Simulation summary

Within r2SCAN ΔSCF, the complex formed by substitutional Lu on the Hf site and the O vacancy in monoclinic hafnium(IV) oxide (charge -1, on the O site with 4 Hf at 2.14 to 2.25 Å, atom: Lu with 6 O at 2.14 to 2.29 Å, part of the defect) (remark: such values missed their lab check, which had only other elements) is found to have a ΔEB(Lu 4d) relative to Lu_Hf (q = -1) of -0.16 eV, an initial-state Lu 4d binding-energy shift with respect to the Lu_Hf defect with charge -1 of 0.10 eV and a final-state relaxation contribution to the Lu 4d BE shift (reference: Lu on the Hf sublattice at charge -1) of -0.26 eV.